Calculated properties

Compound  System  Theory  Remark  Log10 of the uptake rate on Ru(0001) over that on H-terminated cristobalite (150 °C)  Log10 of the uptake rate on Ru(0001) over that on H-terminated cristobalite (250 °C)  Log10 of the uptake rate on Ru(0001) over that on H-terminated cristobalite (350 °C)
bare Ru(0001) versus α-cristobalite SiO2(101) with 4.9 Si-H per nm²  initial uptake of bis(cyclopentadienyl)ruthenium with no inhibitor, 10 Pa precursor partial pressure  transition-state theory on optB88-vdW//r2SCAN+rVV10 (no better than guessing on published processes)  r2SCAN+rVV10 missed its lab check on sticking probabilities; first steps on ideal surfaces, not a film's selectivity; this approach missed its lab check on selectivity; uptake on Ru(0001) may be too high  25.7  20.6  17.2